Computed values

Q: What does DFT-PBEsol give for ZnPbAsSb [Cc]?
A: The volume is 29.2 Å³ per atom.

Q: What does DFT (LDA) give for KSe [Cmce] (remark: doubtful: it relaxed to a cell whose proportions differ from the given one's by over 8%)?
A: The volume is 29.6 Å³ per atom.

Task: estimate the BLYP result for wurtzite MgSe (-3% (10-10) biaxial strain).
Answer: volume 27.3 Å³ per atom

Q: What does rSCAN give for rhombohedral ordered Mg<sub>0.75</sub>Cd<sub>0.25</sub>Te<sub>0.75</sub>S<sub>0.25</sub> [R3m]?
A: The volume is 31.0 Å³ per atom.